Simulation summary

When CdGaBiTe (space group R3m) is calculated with DFT (LDA), the calculated band gap Eg is 0.0 eV. We ran DFT (LDA) on ZnSnS3 (space group R-3) and found that its me* is 0.12 m0.